Computed values

compound  space group  system  method  remark  result
tetragonal Nb3Ru4Al  P4/mmm, #123  neutral antisite Nb on the Al sublattice (NbAl), 32-atom simulation cell  DFT (r2SCAN)  -  average outward displacement of the defect's nearest neighbors 0.016 Å; maximum change in position of a host atom 0.088 Å
K2Li3I5  C2/m  neutral Li vacancy (6-fold site), 30-atom cell  DFT (r2SCAN)  -  average outward displacement of the defect's nearest neighbors 0.148 Å; maximum change in position of a host atom 0.295 Å
YRuRh2C  P4/mmm  neutral Y vacancy, 30-atom cell  DFT (r2SCAN)  -  average outward displacement of the defect's nearest neighbors -0.027 Å; maximum change in position of a host atom 0.058 Å
tetragonal ZrTi5C6  P4/mmm, #123  neutral Zr monovacancy (VZr), 48-atom simulation cell  DFT (r2SCAN)  -  average outward displacement of the defect's nearest neighbors 0.023 Å; maximum change in position of a host atom 0.050 Å
Mg4IrCu3  P4/mmm  neutral Ir vacancy, 32-atom cell  DFT (r2SCAN)  -  average outward displacement of the defect's nearest neighbors -0.018 Å; maximum change in position of a host atom 0.116 Å
trigonal LuPdAs  P31m, #157  neutral antisite Pd on the Lu sublattice (PdLu), 27-atom simulation cell  DFT (PBEsol)  -  average outward displacement of the defect's nearest neighbors -0.014 Å; maximum change in position of a host atom 0.112 Å
monoclinic Ga6P3As2Sb  Pm, #6  neutral Ga monovacancy (VGa) (site 1 of 6), 24-atom simulation cell  DFT (r2SCAN)  -  average outward displacement of the defect's nearest neighbors -0.141 Å; maximum change in position of a host atom 0.201 Å
tetragonal Cs2RuCl5Br  I4mm, #107  neutral Ru monovacancy (VRu), 36-atom simulation cell  DFT (r2SCAN)  -  average outward displacement of the defect's nearest neighbors -0.224 Å; maximum change in position of a host atom 2.198 Å
W2Pt3Pd  Pmm2  neutral W vacancy (next to 4 Pd, 6 Pt and 2 W), 36-atom cell  DFT (r2SCAN)  -  average outward displacement of the defect's nearest neighbors 0.007 Å; maximum change in position of a host atom 0.066 Å
Mn4SnO8  C2/m  neutral O vacancy (site 2 of 3), 26-atom cell  DFT (r2SCAN)  not the ground state; doubtful: the cell, or its vacuum, may be too small for this result  average outward displacement of the defect's nearest neighbors -0.034 Å; maximum change in position of a host atom 0.963 Å
triclinic Ga4Al2AsSb5  P1, #1  neutral Sb monovacancy (VSb) (site 5 of 5), 36-atom simulation cell  DFT (r2SCAN)  -  average outward displacement of the defect's nearest neighbors -0.278 Å; maximum change in position of a host atom 0.668 Å
Ca4Au3Sb  I4/mmm  neutral Sb vacancy, 32-atom cell  DFT (r2SCAN)  -  average outward displacement of the defect's nearest neighbors -0.019 Å; maximum change in position of a host atom 0.284 Å
cubic LuNi4Cd  F-43m, #216  neutral Ni monovacancy (VNi), 24-atom simulation cell  DFT (r2SCAN)  -  average outward displacement of the defect's nearest neighbors 0.011 Å; maximum change in position of a host atom 0.028 Å
orthorhombic V2MoGe6  C222, #21  neutral antisite vanadium on the Ge sublattice (next to 5 Ge, 3 Mo and 2 V), 36-atom simulation cell  DFT (r2SCAN)  -  average outward displacement of the defect's nearest neighbors -0.036 Å; maximum change in position of a host atom 0.097 Å
Ir7Cu  Fm-3m  neutral Cu vacancy, 32-atom cell  DFT (r2SCAN)  -  average outward displacement of the defect's nearest neighbors -0.047 Å; maximum change in position of a host atom 0.047 Å
langasite-type Ba3Fe3Si2TaO14  -  neutral antisite Ta on the Fe sublattice (TaFe), 46-atom simulation cell  DFT (r2SCAN)  not the ground state  average outward displacement of the defect's nearest neighbors -0.006 Å; maximum change in position of a host atom 0.720 Å
cubic Cu3In7  Im-3m, #229  neutral Cu monovacancy (VCu), 40-atom simulation cell  DFT (r2SCAN)  -  average outward displacement of the defect's nearest neighbors -0.066 Å; maximum change in position of a host atom 0.129 Å
monoclinic Sc3Hf2ZrN6  C2/m, #12  neutral Sc monovacancy (VSc) (site 1 of 2), 36-atom simulation cell  DFT (r2SCAN)  -  average outward displacement of the defect's nearest neighbors 0.111 Å; maximum change in position of a host atom 0.120 Å
tetragonal Ti2Rh2Ni2GaAl  P-4m2, #115  neutral antisite Al on the Ga sublattice (AlGa), 32-atom simulation cell  DFT (r2SCAN)  -  average outward displacement of the defect's nearest neighbors -0.019 Å; maximum change in position of a host atom 0.027 Å
orthorhombic Ga2Al3As3Sb2  Imm2, #44  neutral Al monovacancy (VAl) (next to 4 Sb), 30-atom simulation cell  DFT (r2SCAN)  -  average outward displacement of the defect's nearest neighbors -0.303 Å; maximum change in position of a host atom 0.341 Å
cubic TiFe4Zn  F-43m, #216  neutral antisite Fe on the Zn sublattice (FeZn), 24-atom simulation cell  DFT (r2SCAN)  doubtful  average outward displacement of the defect's nearest neighbors -0.014 Å; maximum change in position of a host atom 0.020 Å
monoclinic MgMnBi2S4Cl2  C2/m, #12  neutral Cl monovacancy (VCl), 30-atom simulation cell  DFT (r2SCAN)  not the ground state  average outward displacement of the defect's nearest neighbors 0.301 Å; maximum change in position of a host atom 0.305 Å
orthorhombic GaS  Pnnm, #58  neutral Ga monovacancy (VGa), 64-atom simulation cell  DFT (r2SCAN)  -  average outward displacement of the defect's nearest neighbors 0.084 Å; maximum change in position of a host atom 0.744 Å
Sr2Pt4NiGe3  P-4m2  neutral Ge vacancy (4-fold site), 30-atom cell  DFT (r2SCAN)  -  average outward displacement of the defect's nearest neighbors 0.076 Å; maximum change in position of a host atom 0.104 Å
tetragonal Ni8Au  I4/mmm, #139  neutral antisite Au on the Ni sublattice (AuNi) (next to 2 Au and 10 Ni), 27-atom simulation cell  DFT (PBEsol)  -  average outward displacement of the defect's nearest neighbors 0.048 Å; maximum change in position of a host atom 0.074 Å
WMo2VS8  P3m1  neutral S vacancy (site 2 of 8), 36-atom cell  rVV10  -  average outward displacement of the defect's nearest neighbors 0.352 Å; maximum change in position of a host atom 1.471 Å
rhombohedral Cs4SSe  R-3m, #166  neutral S monovacancy (VS), 24-atom simulation cell  DFT (r2SCAN)  -  average outward displacement of the defect's nearest neighbors 0.171 Å; maximum change in position of a host atom 0.186 Å
CaMg2Pt9  R-3m  neutral Mg vacancy, 36-atom cell  DFT (r2SCAN)  -  average outward displacement of the defect's nearest neighbors -0.081 Å; maximum change in position of a host atom 0.573 Å
rhombohedral SnGe2Si4  R3m, #160  neutral Si monovacancy (VSi) (site 5 of 8), 42-atom simulation cell  DFT (r2SCAN)  doubtful: a label or description may not fit the structure that was computed  average outward displacement of the defect's nearest neighbors -0.572 Å
Ru  R-3m  neutral Ru vacancy (site 2 of 2), 36-atom cell  DFT (r2SCAN)  -  average outward displacement of the defect's nearest neighbors -0.006 Å; maximum change in position of a host atom 0.053 Å
monoclinic Pb3SSe2  P21/m, #11  neutral Pb monovacancy (VPb) (next to 3 S and 3 Se), 24-atom simulation cell  DFT (r2SCAN)  -  average outward displacement of the defect's nearest neighbors 0.109 Å; maximum change in position of a host atom 0.177 Å
Ir2AuZn3  Cmmm  neutral Zn-on-Ir antisite, 24-atom cell  DFT (r2SCAN)  doubtful: the result may have an error that comes from the set-up or the analysis  average outward displacement of the defect's nearest neighbors 0.004 Å